First-principles data

Q: What does ωB97M-V//ωB97X-D3(BJ) give for the H-loss channel forming HOPO<sub>2</sub>OH⁻ in DEA to gaseous H<sub>3</sub>PO<sub>4</sub> (parent molecule: phosphoric acid) (remark: not checked against measurements)?
A: The 0 K thermochemical limit for the reaction is 0.64 eV.

Q: What does PBE0-D3(BJ)//ωB97X-D3(BJ) give for the gas-phase dissociative ionization e⁻ + (COF)2 → OCFCO + F⁺ + 2 e⁻ (parent molecule: oxalyl fluoride)?
A: The 0 K thermochemical limit for the reaction is 22.29 eV.

Task: estimate the B2GP-PLYP-D3(BJ)//ωB97X-D3(BJ) result for the gas-phase dissociative electron attachment e⁻ + SiF2(NiPr2) → SiF2⁻ + NiPr2 (remark: not checked against measurements).
Answer: 0 K thermochemical limit for the reaction 1.79 eV

Task: estimate the B2GP-PLYP-D3(BJ)//ωB97X-D3(BJ) result for the gas-phase ion-pair dissociation e⁻ + NbOF<sub>2</sub> → NbOF⁺ + F⁻ + e⁻ (remark: not checked against measurements).
Answer: 0 K thermochemical limit for the reaction 10.95 eV

Q: What does PBE0-D3(BJ)//ωB97X-D3(BJ) give for the gas-phase ion-pair formation e⁻ + HfCpH3 → HfH3⁺ + Cp⁻ + e⁻ (remark: not checked against measurements)?
A: The 0 K thermochemical limit for the reaction is 10.49 eV.

Q: What does CCSD(T)//ωB97X-D3(BJ) give for the gas-phase dissociative electron attachment e⁻ + SnCl3(NH2) → SnCl2(NH2)⁻ + Cl (remark: not checked against measurements)?
A: The 0 K thermochemical limit for the reaction is 0.19 eV.

Q: What does ωB97M-V//ωB97X-D3(BJ) give for HfCl<sub>4</sub>⁻ formation through loss of neutral H<sub>2</sub>O in DEA to gaseous HfCl<sub>4</sub>(OH<sub>2</sub>) (remark: not checked against measurements)?
A: The 0 K thermochemical limit for the reaction is -0.53 eV.

Q: What does r2SCAN-D4//ωB97X-D3(BJ) give for the gas-phase dissociative electron attachment e⁻ + ZnMe(CH2tBu) → Zn(CH2tBu)⁻ + CH3 (remark: not checked against measurements)?
A: The 0 K thermochemical limit for the reaction is 2.12 eV.

Q: What does CCSD(T)//ωB97X-D3(BJ) give for the gas-phase ion-pair formation e⁻ + AsH(NH2) → AsH⁺ + NH2⁻ + e⁻ (remark: not checked against measurements)?
A: The 0 K thermochemical limit for the reaction is 11.51 eV.

Task: estimate the PBE0-D3(BJ)//ωB97X-D3(BJ) result for the gas-phase ion-pair formation e⁻ + ZrCl2(NMe2) → ZrCl(NMe2)⁺ + Cl⁻ + e⁻ (remark: not checked against measurements).
Answer: 0 K thermochemical limit for the reaction 8.04 eV

Q: What does CCSD(T)//ωB97X-D3(BJ) give for the reaction ZnH<sub>2</sub>(g) + e⁻ → ZnH⁺(g) + H(g) + 2e⁻ (remark: not checked against measurements)?
A: The 0 K thermochemical limit for the reaction is 11.19 eV.

Task: estimate the B2GP-PLYP-D3(BJ)//ωB97X-D3(BJ) result for the gas-phase dissociative ionization e⁻ + Si(OtBu)2 → Si(OtBu)⁺ + OtBu + 2 e⁻ (remark: not checked against measurements).
Answer: 0 K thermochemical limit for the reaction 10.61 eV

Q: What does B2GP-PLYP-D3(BJ)//ωB97X-D3(BJ) give for the dissociative (e,2e) ionization of gas-phase Mg(NH<sub>2</sub>) to NH<sub>2</sub>⁺ and neutral Mg (remark: not checked against measurements)?
A: The 0 K thermochemical limit for the reaction is 13.02 eV.

Q: What does r2SCAN-D4//ωB97X-D3(BJ) give for the gas-phase ion-pair formation e⁻ + MoOCl(NH2) → MoCl(NH2)⁺ + O⁻ + e⁻ (remark: not checked against measurements; a ground state's spin is unsure)?
A: The 0 K thermochemical limit for the reaction is 12.72 eV.

Task: estimate the CCSD(T)//ωB97X-D3(BJ) result for the reaction SiOF(g) + e⁻ → SiO⁺(g) + F(g) + 2e⁻ (remark: not checked against measurements).
Answer: 0 K thermochemical limit for the reaction 15.10 eV

Q: What does ωB97M-V//ωB97X-D3(BJ) give for the gas-phase ion-pair formation e⁻ + AgCp → Ag⁺ + Cp⁻ + e⁻ (remark: not checked against measurements)?
A: The 0 K thermochemical limit for the reaction is 7.05 eV.

Task: estimate the r2SCAN-D4//ωB97X-D3(BJ) result for the Cl-loss channel forming AsCl(SH)⁻ in DEA to gaseous AsCl<sub>2</sub>(SH) (remark: not checked against measurements).
Answer: 0 K thermochemical limit for the reaction 1.41 eV

Task: estimate the B2GP-PLYP-D3(BJ)//ωB97X-D3(BJ) result for the gas-phase dissociative ionization e⁻ + CrOF3 → CrOF2⁺ + F + 2 e⁻ (remark: not checked against measurements; the double hybrid and the other functionals disagree; spin-contaminated).
Answer: 0 K thermochemical limit for the reaction 13.23 eV

Q: What does B2GP-PLYP-D3(BJ)//ωB97X-D3(BJ) give for the gas-phase dissociative ionization e⁻ + FeCpMe(CO) → FeCp(CO) + CH3⁺ + 2 e⁻ (remark: not checked against measurements; spin-contaminated)?
A: The 0 K thermochemical limit for the reaction is 11.99 eV.

Task: estimate the B2GP-PLYP-D3(BJ)//ωB97X-D3(BJ) result for the gas-phase dissociative electron attachment e⁻ + BH(NEtMe) → BH + NEtMe⁻ (remark: not checked against measurements).
Answer: 0 K thermochemical limit for the reaction 4.14 eV

Q: What does B2GP-PLYP-D3(BJ)//ωB97X-D3(BJ) give for the gas-phase dissociative electron attachment e⁻ + Sn(SH)3 → Sn(SH)2 + SH⁻ (remark: not checked against measurements)?
A: The 0 K thermochemical limit for the reaction is -0.99 eV.

Task: estimate the B2GP-PLYP-D3(BJ)//ωB97X-D3(BJ) result for the gas-phase dissociative ionization e⁻ + Y(vinyl)Cl2 → Y(vinyl)Cl⁺ + Cl + 2 e⁻ (remark: not checked against measurements).
Answer: 0 K thermochemical limit for the reaction 11.34 eV

Q: What does B2GP-PLYP-D3(BJ)//ωB97X-D3(BJ) give for the gas-phase dissociative ionization e⁻ + CoOCl → CoCl⁺ + O + 2 e⁻ (remark: not checked against measurements)?
A: The 0 K thermochemical limit for the reaction is 13.09 eV.

Task: estimate the CCSD(T)//ωB97X-D3(BJ) result for the Br-loss channel forming BClBr⁻ in DEA to gaseous BClBr<sub>2</sub> (remark: not checked against measurements).
Answer: 0 K thermochemical limit for the reaction 2.62 eV